{"compound": "WSi₃C₄", "space_group": "Amm2, orthorhombic", "system": "-3% isotropic strain within the (001) plane", "method": "MACE-MPA-0 (machine-learned potential)", "energy relative to the unstrained structure [meV per atom]": 18.73, "mean in-plane normal stress in the tension-positive convention [GPa]": -9.107}
{"compound": "AgBiF₄", "space_group": "I4₁/amd, tetragonal", "system": "+0.8% isotropic strain within the (001) plane", "method": "PET-MAD-S 1.6 (machine-learned potential)", "energy relative to the unstrained structure [meV per atom]": 0.756, "mean in-plane normal stress in the tension-positive convention [GPa]": 0.998}
{"compound": "GaAl₂N₃", "space_group": "P3m1, trigonal", "system": "uniaxial [0001] strain of -1%", "method": "r²SCAN", "energy relative to the unstrained structure [meV per atom]": 1.476, "applied uniaxial stress (σ > 0 for tension) [GPa]": -4.276}
{"compound": "Pb₅S₂Se₂Te", "space_group": "R3m, rhombohedral", "system": "uniaxial [0001] strain of -1%", "method": "r2SCAN+rVV10", "energy relative to the unstrained structure [meV per atom]": 0.429, "applied uniaxial stress (σ > 0 for tension) [GPa]": -0.470}
{"compound": "LiZrPtGa", "space_group": "F4̄3m, cubic", "system": "biaxially strained by +4.5% in the (001) plane, cell otherwise fixed", "method": "PET-MAD-S 1.6 (machine-learned potential)", "energy relative to the unstrained structure [meV per atom]": 48.10, "mean in-plane normal stress in the tension-positive convention [GPa]": 9.829}
{"compound": "CaSbO₂Cl", "space_group": "P2₁/m, monoclinic", "system": "-1% isotropic strain within the (001) plane", "method": "PBEsol+D3(BJ)", "energy relative to the unstrained structure [meV per atom]": 1.273, "mean in-plane normal stress in the tension-positive convention [GPa]": -1.002}
{"compound": "Mg2V2O7", "space_group": "C2/m", "system": "-1% biaxial strain in the (100) plane", "method": "r²SCAN", "energy relative to the unstrained structure [meV per atom]": 1.288, "mean in-plane normal stress in the tension-positive convention [GPa]": -1.709}
{"compound": "Ge₂N₂O", "space_group": "Cmc2₁, orthorhombic", "system": "uniaxial [010] strain of +1%", "method": "r²SCAN", "energy relative to the unstrained structure [meV per atom]": 0.642, "applied uniaxial stress (σ > 0 for tension) [GPa]": 1.500}
{"compound": "SrMg₂N₂", "space_group": "P3̄m1, trigonal", "system": "uniaxial [11̄00] strain of -0.75%", "method": "PET-OMat-S (machine-learned potential)", "energy relative to the unstrained structure [meV per atom]": 0.445, "applied uniaxial stress (σ > 0 for tension) [GPa]": -1.280}
{"compound": "NaAgCdGeSe₄", "space_group": "I4̄, tetragonal", "system": "+1% [100] uniaxial strain, lateral dimensions fixed", "method": "GGA-PBEsol", "energy relative to the unstrained structure [meV per atom]": 0.486, "applied uniaxial stress (σ > 0 for tension) [GPa]": 0.573}
{"compound": "2H-SiC", "system": "-4.5% [0001] uniaxial strain, lateral dimensions fixed", "method": "mBEEF", "energy relative to the unstrained structure [meV per atom]": 39.72, "applied uniaxial stress (σ > 0 for tension) [GPa]": -27.99}
{"compound": "TiNH", "space_group": "F4̄3m, cubic", "system": "+4.5% shear deformation between [001] and [110]", "method": "PET-OMat-S (machine-learned potential)", "energy relative to the unstrained structure [meV per atom]": 5.351, "τ_shear [GPa]": 4.382}
{"compound": "MgCdZn₂S₄", "space_group": "P4̄2m, tetragonal", "system": "+1% isotropic strain within the (001) plane", "method": "LDA", "energy relative to the unstrained structure [meV per atom]": 0.901, "mean in-plane normal stress in the tension-positive convention [GPa]": 0.697}
{"compound": "Ga3BP4", "space_group": "R3m", "system": "+2% uniaxial strain along [0001], other dimensions held", "method": "GGA-PBEsol", "energy relative to the unstrained structure [meV per atom]": 4.789, "applied uniaxial stress (σ > 0 for tension) [GPa]": 4.218}
{"compound": "argutite (GeO₂)", "system": "-0.75% isotropic strain within the (110) plane", "method": "rigid-ion Morse (force field)", "energy relative to the unstrained structure [meV per atom]": 2.148, "mean in-plane normal stress in the tension-positive convention [GPa]": -4.949}
{"compound": "ZnN₆", "space_group": "P2₁/c, monoclinic", "system": "-1% isotropic strain within the (001) plane", "method": "r2SCAN+D3(BJ)", "energy relative to the unstrained structure [meV per atom]": 0.402, "mean in-plane normal stress in the tension-positive convention [GPa]": -0.464}